Within RPBE at r²SCAN's lattice, Be on Ga's site next to C on O's site in beta-Ga2O3 (C2/m) (charge +3, at a 6-fold site of Ga and a 4-fold site of O, C1 but nearly Cs symmetry, local vibrational mode: the 3rd highest of 3, mainly a stretch of O-Be) (remark: its lab check passed, but had no case like this) is found to have a wave number within the harmonic approximation of 904 1/cm.
An In atom (bonded to 6 O; 3.35 Å from the defect) at an O vacancy holding one H (charge +1; as H on metal; the missing O was bonded to 4 In; nearest metals In at 2.2 Å, In at 2.3 Å, In at 2.5 Å, In at 2.7 Å and Zn at 2.9 Å) in amorphous In-Zn-O with In:Zn = 5:1 was studied in r2SCAN (remark: not checked against measurements; a learned potential made the glass; without the cell's charged background, about 0.2 eV higher per unit of positive charge; with the core hole its sign may differ), where its initial-state indium 1s core-electron binding energy minus its mean value in the film without defects equals -0.07 eV and its In 1s binding energy shift in the initial-state approximation, relative to the same atom without the defect equals -0.07 eV.
Within PBEsol, a 5-atom Ag cluster on α-cristobalite SiO2(101) with 4.9 single silanols per nm² (lowest form found, unreacted with the surface) (remark: the same calculation in r2SCAN+rVV10 missed its lab check; the flat form isn't level) is found to have an energy gain per atom on clustering of isolated adatoms (positive if clustering is favorable) of 1.38 eV, an E_form per atom (vs. bulk metal) of 1.48 eV, an average energy per atom needed to remove all atoms of the cluster from the surface to vacuum as free atoms of 1.61 eV and an energy cost of dividing into two surface-bound clusters with 3 and 2 atoms of 1.39 eV.
Within r2SCAN, an O vacancy holding two H (charge +1; as two H on metals; the missing O was bonded to 2 In and 2 Zn; nearest metals Zn at 2.1 Å, In at 2.3 Å, In at 2.5 Å, In at 3.0 Å and Zn at 3.3 Å) in amorphous In-Zn oxide (In:Zn = 2:1) (remark: not checked against measurements; a learned potential made the glass; the structure isn't a minimum in HSE06; this form is never the stable one in HSE06) is found to have a participation ratio P of the spin distribution (~170-atom cell, whole cell = 1) of 0.165.
the gas-phase dissociation In(iPr-fmd)2 → In(iPr-fmd) + iPr-fmd (iPr-fmd: N,N'-diisopropylformamidinato) was studied in ωB97M-V//ωB97X-D3(BJ) (remark: not checked against measurements), where its BDE at 0 K equals 1.56 eV.
Within ωB97X-D3(BJ), gaseous Zn(NEtMe)2⁻ (doublet, anion of: bis(ethylmethylamido)zinc) (remark: the ion is at best metastable) is found to have a zero-point vibrational energy of 5.915 eV.
Within r²SCAN ΔSCF, an O atom (neighbours Ga at 1.86 Å (which has 4 O), Zn at 2.00 Å (3 O), Zn at 2.06 Å (4 O), In at 2.32 Å (6 O)) in low-density amorphous InGaZnO4 (4.75 g/cm³) (quenched, defect-free, sample ID 8) (remark: not checked against measurements; a learned potential made the glass) is found to have a ΔEB(O 1s) with respect to the pristine-film O average of -0.14 eV.
polar orthorhombic ZrO2 (space group Pca2₁) ((101) film, +3% biaxial strain, single domain, axis 1 = long axis, axis 3 ∥ P (fluorite reference)) was studied in LDA (remark: not checked against measurements), where its e31 equals -2.62 C m⁻², its e32 equals -2.00 C m⁻², its e15 equals -0.24 C m⁻² and its e24 equals 0.94 C m⁻².
Within r²SCAN-D4//ωB97X-D3(BJ), gaseous RuCpMe (name: (cyclopentadienyl)(methyl)ruthenium) (remark: not checked against measurements; a ground state's spin is unsure) is found to have an adiabatic EA of 0.38 eV and a vertical electron detachment energy of the anion of 0.64 eV.
AlScCu2 (Fm-3m) (crystal structure from r2SCAN) was studied in LAK + Boltzmann transport with a constant relaxation time (remark: the same calculation in r2SCAN missed its lab check on Hall coefficients for a constant mean free path), where its ordinary RH (295 K, B → 0) equals 0.228 ×10⁻¹⁰ m³/C.
the reaction 2 NiCp2(g) + SiH3N(CH3)2(g) → Ni2Si(s) + 4 CpH(g) + CH3NCH2(g) was studied in optB88-vdW//rev-vdW-DF2 (remark: this method missed its lab check, putting depositions too far uphill), where its ΔE_rxn (electronic) equals -1.96 eV, its Gibbs free energy change at 200 °C for gaseous reactants and products each at 1 bar equals -3.31 eV, its Gibbs free energy change at 300 °C for gaseous reactants and products each at 1 bar equals -3.60 eV and its Gibbs free energy change at 400 °C for gaseous reactants and products each at 1 bar equals -3.87 eV.
bond scission in SiHCH3* giving CH3* and SiH* on C49-TiSi2(021) terminated by Si atoms (lattice constants a < c < b) was studied in rev-vdW-DF2 (remark: this method missed its lab check), where its activation energy from the adsorbed reactant equals 1.17 eV.
Within r²SCAN+SOC, Pt2NiGe (Fmmm) (r2SCAN structure, axes a < b < c) is found to have an a-axis ρ₀λ figure of merit in the constant-mean-free-path approximation of 68.6 ×10⁻¹⁶ Ω m², a ρλ along the b axis at constant λ of 56.0 ×10⁻¹⁶ Ω m², a resistivity–mean free path product for transport along c, constant-λ approximation of 58.1 ×10⁻¹⁶ Ω m² and a resistivity scaling figure of merit ρλ (constant-λ approximation, from orientation-averaged σ) of 60.5 ×10⁻¹⁶ Ω m².
Within B2GP-PLYP-D3(BJ)//ωB97X-D3(BJ), the BBr⁺ + Cl + 2e⁻ channel in electron ionization of gaseous BClBr (remark: not checked against measurements) is found to have a thermochemical onset at 0 K of 13.10 eV.
the gas-phase reaction AlH(CH3)F → AlF + CH4 was studied in RPBE//PBE0-D3(BJ) (remark: not checked against measurements), where its ΔH_rxn at 298 K equals 33.5 kJ mol⁻¹.
the gas-phase dissociation c-C4F7⁻ → c-C4F6 + F⁻ (parent molecule: heptafluorocyclobutyl radical) was studied in ωB97M-V//ωB97X-D3(BJ) (remark: not checked against measurements), where its energy change on dissociation at 0 K equals 2.06 eV.
an overlayer of NH on Si-terminated NiSi2(111) (lateral cell area: 1.15 nm²) was studied in optB88-vdW//rev-vdW-DF2 (remark: not checked against measurements; the surface itself rearranges; at best metastable in rev-vdW-DF2), where its adlayer formation energy per adsorbate at 9.5/nm², with gaseous NH3 and H2 as reference states equals -0.09 eV and its adlayer formation energy per adsorbate at 13.0/nm², with gaseous NH3 and H2 as reference states equals 0.12 eV.
Within LDA, Lu/Ta co-doped tetragonal HfO2 (P42/nmc) with 3.12% Lu and 3.12% Ta on the cation sites (cell and ions relaxed to zero stress, single Hf30LuTaO64 SQS cell) (remark: not checked against measurements; the cell is held, and may deform if free) is found to have a mean electronic dielectric constant of 5.23.
Within r2SCAN, a substrate-free layer, 1.13 nm thick, parallel to the (110) plane of Al (Fm-3m) (8 ML thick) (remark: this method missed its lab check on elements' work functions) is found to have a work function Φ of 4.17 eV.
a neutral As atom interacting with a neutral Zr atom in vacuum (lowest electronic state found, relative to the separated-atom limit) was studied in scalar-relativistic MP2 (remark: not checked against measurements), where its interaction energy at a separation of 0.4 Å equals 3923.3 eV, its interaction energy at a separation of 0.45 Å equals 2814.9 eV, its interaction energy at a separation of 0.5 Å equals 2090.5 eV, its interaction energy at a separation of 0.6 Å equals 1116.9 eV, its interaction energy at a separation of 0.7 Å equals 630.3 eV and its interaction energy at a separation of 0.8 Å equals 382.4 eV.
The etch step (*Ge)3Ge(OH) + HF(g) → (*Ge)2GeF(OH) + *GeH (HF breaking the Ge-Ge back bond) on H-terminated Ge(111) (one H per surface Ge atom) (1.25 nm² slab model) was studied in transition-state theory on HSE06-D3(BJ)//r²SCAN+rVV10 with a ωB97M-V cluster correction (remark: r2SCAN+rVV10 missed its lab check on barriers), where its decadic logarithm of the barrier-crossing rate constant in s⁻¹ from the adsorbed state at 25 °C equals -25.1, its decadic logarithm of the barrier-crossing rate constant in s⁻¹ from the adsorbed state at 250 °C equals -8.9 and its decadic logarithm of the barrier-crossing rate constant in s⁻¹ from the adsorbed state at 600 °C equals -0.2.
Within ωB97X-D3(BJ), gaseous 1,3,5-C6H3F3 (name: 1,3,5-trifluorobenzene) is found to have a R_C–F of 1.342 Å, a d(C–C) of 1.384 Å and a R_C–H of 1.082 Å.
the aqueous Si(NH2)3-NHCH3 + HF2⁻ reaction (Si–N cleavage, SiCN cluster model) (extra explicit waters: 3, etchant: 1 M, mechanism: associative) was studied in ωB97M-V/SMD//B3LYP-D4 (remark: this method missed its lab check), where its ΔGRC relative to isolated reactants (T = 25 °C) equals 8.4 kJ mol⁻¹, its ΔG of TS1 for Si-F bond formation at 25 °C with respect to the separate reactants equals 29.3 kJ mol⁻¹, its relative Gibbs energy of the intermediate adduct (25 °C, separated reactants taken as zero) equals -28.9 kJ mol⁻¹, its ΔG‡(TS2) with respect to the separated reactants for Si–N bond scission at 25 °C equals -9.2 kJ mol⁻¹ and its product-complex free energy at 25 °C, referenced to the free reactants equals -51.1 kJ mol⁻¹.
Within r²SCAN+rVV10, the reaction RuCp2 → Ru(C5H5)* + C5H5* (dissociative adsorption) on uncovered Ta(110) surface (lateral cell area of 1.23 nm²) is found to have a ZPE(product) − ZPE(separated reactants) of -0.14 eV.